Computed values

gaseous Li(O2CH), name: (formato)lithium; r²SCAN-D4//ωB97X-D3(BJ) (remark: not checked against measurements; more diffuse functions might bind the anion more); adiabatic electron affinity: 0.25 eV; anion vertical detachment energy: 0.27 eV
gaseous MnCl(CO)2, name: dicarbonylchloromanganese; CCSD(T)//ωB97X-D3(BJ) (remark: not checked against measurements; a ground state's spin is unsure); adiabatic electron affinity: 1.73 eV; anion vertical detachment energy: 2.14 eV
gaseous WCp2H2, name: bis(cyclopentadienyl)dihydridotungsten; r²SCAN-D4//ωB97X-D3(BJ) (remark: not checked against measurements; the ion is at best metastable); adiabatic electron affinity: -0.63 eV; anion vertical detachment energy: 0.72 eV
gaseous ZnH(OMe), name: hydrido(methoxo)zinc; B2GP-PLYP-D3(BJ)//ωB97X-D3(BJ) (remark: not checked against measurements; the ion is at best metastable); adiabatic electron affinity: -0.14 eV; anion vertical detachment energy: 0.75 eV